DFT results

| Formula | Symmetry | System | Theory | Mean transverse strain [%] |
|---|---|---|---|---|
| Zn3InGaO6 | R3m, #160 | uniaxially strained by -1.5% along [0001] | DFT-PBE | 0.477 |
| ScGaZnO4 | R3m, #160 | uniaxially strained by -1.5% along [11-20] | DFT-PBE | 0.492 |
| ScAlO3 | R3c, #161 | uniaxially strained by -2.4% along [0001] | DFT-PBEsol | 0.434 |
| In3Al2BN6 | P31m, #157 | uniaxially strained by +1% along [0001] | DFT-PBE | -0.253 |
| Ta3Al3C5 | P6_3/mmc, #194 | uniaxially strained by -0.5% along [1-100] | DFT-PBEsol | 0.149 |
| Ni3In2S2 shandite | - | uniaxially strained by +3% along [0001] | DFT-PBE | -0.676 |
| Ga2AlN2As | P3m1, #156 | uniaxially strained by +3.6% along [11-20] | DFT-PBEsol | -0.803 |
| FePtNi6 | P4/mmm | +1.5% uniaxial strain along [001] | DFT-PBE | -0.525 |